Calculated properties

At the DFT (LDA) level, the NbMn₂(101̄0) surface (No. 194) (film thickness 12.4 Å) (remark: doubtful: it includes the strain energy of another functional's geometry) shows a γ_surf of 3.63 J/m2.

At the HISS level, Zn₂Cd₄S₅Se (No. 1) shows a hole effective mass (harmonic mean over directions) of 0.388 m_0 and an energy relative to the composition-weighted average of Zn₆S₅Se and Cd₆S₅Se in their C222 forms of 8.384 meV atom⁻¹.

At the DFT-HSE06 level, B substituting for Ge in hexagonal-diamond Ge (P63/mmc) (1 in 48) (remark: doubtful) shows a ΔE_sub of 1.06 eV.

According to DFT (LDA), the BaRhO₆I(112̄0) surface (No. 149) (film thickness 7.9 Å) (remark: doubtful: it includes the strain energy of another functional's geometry) has a γ_surf of 0.92 J/m2.

At the PET-OMat-S (machine-learned potential) level, ZnTa₂O₆ (No. 12) shows an arithmetic mean of the Voigt and Reuss shear moduli of 34.75 GPa, a Young's modulus (Voigt–Reuss–Hill average) of 94.59 GPa, a maximum zone-centre vibrational frequency of the computational cell of 842.3 cm⁻¹, a Poisson's ratio (Hill) of 0.361, an isotropic aggregate VP of 4.583 km/s and a shear sound speed (polycrystalline) of 2.138 km/s.

According to HISS, a (110)-oriented slab of SrCaMgP₂ (ca. 8 Å thick, in the ordered crystal's own setting, outermost Ca sites occupied by Ba) has a conduction band minimum below the vacuum level of 1.33 eV.

At the DFT-HSE06 level, Cu on the In site in Pd₃In (No. 221) (12.5% Cu doping) shows a D(E) averaged from about 0.4 eV below to about 0.4 eV above EF of 0.576 states/eV per atom.

At the mBEEF level, an ultrathin sheet of SnB₂O₃F₂ (No. 157) (layer number N = 1) (remark: doubtful) shows a conduction band minimum below the vacuum level of 6.43 eV.

According to optB88-vdW, a neutral vacant Si site (site 6 of 7) in ordered Sn₀.₅Si₃.₅C (No. 8) (30-atom supercell) has a D(E) averaged from about 0.4 eV below to about 0.4 eV above EF of 0.068 states/eV per atom.

At the DFT-HSE06 level, Ge on the Si site (6-fold site) in ZrNi₆Si₄ (No. 187) (12.5% Ge doping) (remark: doubtful: the average over energy may be far from the value at the Fermi level itself, and can even change the other way) shows a D(E) averaged from about 0.4 eV below to about 0.4 eV above EF of 0.353 states/eV per atom.

According to DFT-PBEsol, the CaMgNi₂In₄(010) surface (No. 38) (film thickness 6.3 Å) has a γ_surf of 1.08 J/m2.

At the MACE-MPA-0 (machine-learned potential) level, Ni on the Pt site in Pt₆Ga₈Ge (No. 148) (site fraction 1/12) shows a ΔE_sub of 0.58 eV.

At the PET-OMat-S+D3(BJ) (machine-learned potential) level, ordered Al₀.₇₅In₀.₂₅Br₃ (No. 5) shows an atomic volume of 28.3 Å3/atom.

At the DFT-HSE06 level, the (001) surface of ZrSnO4 (C2/c) (7.6 Å film) shows a mean nearest-neighbour (NN) spacing of 2.040 Å, a slab thickness between the outermost nuclei of 5.882 Å and a minimum nearest-neighbour distance of 2.018 Å.

According to HISS, Ti₃Ta₃Si₄ (No. 5) has a D(E) averaged from about 0.4 eV below to about 0.4 eV above EF of 0.247 states/eV per atom.

At the DFT (LDA) level, the Y₅TeSe₅(100) surface (No. 12) (film thickness 12.2 Å) shows a D(E) averaged from about 0.2 eV below to about 0.2 eV above EF of 0.552 states/eV per atom.

According to r²SCAN-L, neutral interstitial N in SrCoSi (No. 129) (24-atom supercell) has a D(E) averaged from about 0.4 eV below to about 0.4 eV above EF of 0.561 states/eV per atom.

According to DFT-r2SCAN, SrIrIn₂Ga₂ (No. 51) has a calculated VBM–CBM gap of 0.00 eV.

At the DFT-PBEsol level, the GaAlAsSb(100) surface (No. 25) (film thickness 10.5 Å) shows a conduction band minimum below the vacuum level of 4.39 eV.

According to DFT (LDA), CaZnGe (No. 189) has a D(E) averaged from about 0.2 eV below to about 0.2 eV above EF of 0.134 states/eV per atom.

According to DFT-PBEsol, the KLiCu₂Cl₄(001) surface (No. 23) (film thickness 12.0 Å) has an ionisation energy of 5.34 eV.

At the SevenNet-l3i5 (machine-learned potential) level, C on the N site (site 5 of 8) in Cr₂TiNbN₄ (No. 1) (site fraction 1/16) shows a ΔE_sub of 0.80 eV.

At the DFT-PBEsol level, a neutral vacant Ag site (site 3 of 3) in Ba₂Ag₄SnGe₃ (No. 115) (40-atom supercell) shows a D(E) averaged from about 0.4 eV below to about 0.4 eV above EF of 0.504 states/eV per atom.

According to r²SCAN+D3(BJ), the CsCl-type CsH(110) surface (film thickness 10.5 Å) (remark: doubtful: the cell, or its vacuum, may be too small for this result) has a calculated VBM–CBM gap of 2.63 eV. When CsH (Fm-3m) is measured, the band gap is 4.4 eV (at zero pressure).